Calculated properties

formula; system; theory; remark; result
SnS-structured monolayer SnTe; biaxially strained by +2%, initialized in a polar state and then relaxed; PBEsol with spin-orbit coupling; not checked against measurements; "valence band maximum relative to the vacuum above (at 0.78 of the way from Γ to X) -4.221 eV; conduction band minimum relative to the vacuum above (at 0.80 of the way from Γ to X) -3.605 eV"
a parallel bilayer of WSe2 in AbA BcB stacking; at +4% biaxial strain, sites lettered from the bottom, anions in capitals; HSE06 on r2SCAN+rVV10 geometries; not checked against measurements; "E_VBM(Γ) − E_vac (top side) -5.240 eV; contribution of layer 1 from the bottom to the valence band maximum 45 %; contribution of layer 2 from the bottom to the valence band maximum 55 %; conduction band edge at K with respect to the vacuum level above the slab -4.214 eV; fraction of the CBM probability density in layer 1 from the bottom 100 %; fraction of the CBM probability density in layer 2 from the bottom 0.00 %"
antiparallel bilayer of BN in Ab Cb stacking; stacking written from the bottom layer up, anion sites capitalized; optB86b-vdW; not checked against measurements; "Ev vs. top-surface vacuum level -5.983 eV; E_CBM − E_vac (top side) -1.884 eV"
4-layer WS₂ nanosheet with mixed stacking (AbA BcB CbC BaB); stacking written from the bottom layer up, anion sites capitalized; rev-vdW-DF2 with spin-orbit coupling; not checked against measurements; "E_VBM(Γ) − E_vac (top side) -5.440 eV; contribution of layer 1 from the bottom to the valence band maximum 7 %; contribution of layer 2 from the bottom to the valence band maximum 35 %; contribution of layer 3 from the bottom to the valence band maximum 43 %; contribution of layer 4 from the bottom to the valence band maximum 15 %; conduction-band minimum (CBM) located 0.53 of the way from Γ to K, measured from the upper-surface vacuum level -4.411 eV"
a 5-layer stack of MoS2 in AbA BcB CbC BcB CbC stacking; sites lettered from the bottom, anions in capitals; rev-vdW-DF2 with spin-orbit coupling; not checked against measurements; "E_VBM(Γ) − E_vac (top side) -5.549 eV; contribution of layer 1 from the bottom to the valence band maximum 6 %; contribution of layer 2 from the bottom to the valence band maximum 27 %; contribution of layer 3 from the bottom to the valence band maximum 37 %; contribution of layer 4 from the bottom to the valence band maximum 25 %; contribution of layer 5 from the bottom to the valence band maximum 5 %"
stack of MoS2, MoS2 and WS2 (bottom to top) in AbA BcB AbA stacking; atomic planes listed from the bottom, A/B/C for anions, layers strained to share one in-plane unit cell; rev-vdW-DF2; not checked against measurements; "Ev vs. top-surface vacuum level -5.488 eV; E_CBM − E_vac (top side) -4.399 eV"
2L MoSe₂ (3R, AbA/BcB); 2 GPa pressure applied perpendicular to the layers, first letter is the lowest site, anion sites in capitals; HSE06 on r2SCAN+rVV10 geometries; not checked against measurements; "E_VBM(Γ) − E_vac (top side) -5.441 eV; contribution of layer 1 from the bottom to the valence band maximum 47 %; contribution of layer 2 from the bottom to the valence band maximum 53 %; conduction band edge at K with respect to the vacuum level above the slab -3.904 eV; fraction of the CBM probability density in layer 1 from the bottom 100 %; fraction of the CBM probability density in layer 2 from the bottom 0.00 %"
rhombohedrally stacked H-MoTe₂ bilayer (AbA/BcB from bottom to top); biaxial strain ε = -1%, site order: bottom to top, uppercase = anion; rev-vdW-DF2; not checked against measurements; "Ev vs. top-surface vacuum level -5.046 eV; E_CBM − E_vac (top side) -4.074 eV"